{"compound": "Ni interstitial in a-Hf2Si2O5N2", "system": "charge: +1, configurational average over supercells", "method": "r²SCAN", "remark": "a learned potential made the glass", "atoms-in-molecules charge of Ni at the migration TS [e]": 0.64, "N↑ − N↓ at the saddle point of migration [Bohr magnetons]": 1, "minimum Ni–neighbour separation at the saddle point of the migration path [angstrom]": 1.90, "transition-state strain energy of the glass matrix for migration [eV]": 1.16}